Q: What does r2SCAN + Boltzmann transport with a constant mean free path give for Ba5Al5Sn (space group P-6m2) (r2SCAN structure) (remark: not checked against measurements)?
A: The orbital contribution to the transverse MR ratio (3-axis avg., B·λ = 100 T·nm) is 1.2 %, the orbital contribution to the transverse MR ratio (3-axis avg., B·λ = 1000 T·nm) is 32 %, the longitudinal Lorentz-force magnetoresistance Δρ/ρ<sub>0</sub> (three-axis mean, B × mean free path = 100 T nm) is 0.30 % and the longitudinal Lorentz-force magnetoresistance Δρ/ρ<sub>0</sub> (three-axis mean, B × mean free path = 1000 T nm) is 4.1 %.

Q: What does r2SCAN+rVV10 give for the etch step (*Si)(*SiH)2SiH + HF(g) → (*SiH)2SiHF + *SiH (HF breaking the Si-Si back bond) on Si(110) with a monolayer of H (one on each outermost Si atom) (cell area 1.25 nm²)?
A: The zero-point vibrational energy (ZPVE) correction to the barrier height from the adsorbed state is -0.05 eV, the ΔE<sub>ZPE</sub> of the transition state vs. separated reactants is -0.03 eV, the ZPE(adsorbed reactant state) − ZPE(separated reactants) is 0.02 eV and the ZPE correction to the reaction energy (separated reactants → product) is 0.03 eV.

Q: What does r²SCAN give for an O atom (bonded to 3 Ga; 2.31 Å from the defect) at interstitial H (charge +1; as a hydroxyl; nearest metals In at 2.7 Å, Ga at 2.9 Å, In at 2.9 Å, Ga at 3.2 Å and Ga at 3.3 Å) in amorphous In-Ga-Zn oxide (In:Ga:Zn = 1:2:1) (remark: not checked against measurements; a learned potential made the glass; includes a lasting rearrangement of the glass; without the cell's charged background, about 0.2 eV higher per unit of positive charge; with the core hole its sign may differ)?
A: The initial-state chemical shift of the O 1s binding energy from its mean in the defect-free film is 0.95 eV and the O 1s BE shift (initial state only, same atom, defective minus pristine) is 0.12 eV.

Task: estimate the r2SCAN+rVV10 result for the etch step CH3F(g) → CH3 (on 1 O) + F (on 1 Hf) (CH3F breaking its C-F bond) on bare m-HfO<sub>2</sub>(-111) surface (1.31 nm² supercell).
Answer: q<sub>TS</sub>(Hf) of the reacting atom (Bader) 2.76 e, q<sub>TS</sub>(O) of the reacting atom (Bader) -1.21 e, q<sub>TS</sub>(C) of the reacting atom (Bader) 0.17 e and q<sub>TS</sub>(F) of the reacting atom (Bader) -0.68 e

Q: What does non-spin-polarized r2SCAN+rVV10//rev-vdW-DF2 give for the decomposition of *Hf(NH<sub>3</sub>)Cl<sub>2</sub> to *HfCl<sub>2</sub> and *NH<sub>3</sub> over HfN(100) (remark: the same calculation in rev-vdW-DF2 missed its lab check; these minima needn't be the lowest)?
A: The ΔE‡_fwd relative to the local minimum adjoining the TS on the reactant side is 0.910 eV and the reverse activation barrier from the local minimum immediately after the transition state is 0.436 eV.

Q: What does RPBE//rev-vdW-DF2 give for the reaction Ru(C2H5)Cp(CO)2* + O* → Ru(CH3CH)Cp(CO)2* + OH* on Ru(0001) precovered with 5.0 O per nm² (supercell area of 1.59 nm²)?
A: The activation barrier from reactants adsorbed at infinite separation is 1.28 eV.

Task: estimate the harmonic transition-state theory on RPBE//rev-vdW-DF2 result for the reaction Rh(cod)* → Rh* + cod* on Rh(211) (cod: 1,5-cyclooctadiene) (remark: DFT didn't follow the whole path).
Answer: lg(k<sub>fwd</sub>/s⁻¹) at 200 °C -4.3, lg(k<sub>fwd</sub>/s⁻¹) at 300 °C -1.4, lg(k<sub>fwd</sub>/s⁻¹) at 400 °C 0.6 and log10 of the reverse rate coefficient in s⁻¹ per surface site at 300 °C, for unit coverages of the reacting species 1.2

Task: estimate the HSE result for Si on Hf's site in HfSiO4 (space group I41/amd) (charge +1, spin 1/2, about C1 symmetry, nucleus: O with 1 Si at 1.63 Å and 2 Hf at 2.13 to 2.23 Å, 2.67 Å from the atom with the most spin) (remark: a lower, rearranged state exists).
Answer: ¹⁷O principal hyperfine coupling constant (smallest in magnitude) 1.67 MHz, oxygen-17 hyperfine interaction tensor eigenvalue with the middle absolute value 1.97 MHz, largest-magnitude principal value of the ¹⁷O hyperfine tensor -19.9 MHz and core-polarization contribution to the ¹⁷O isotropic hyperfine coupling constant 5.84 MHz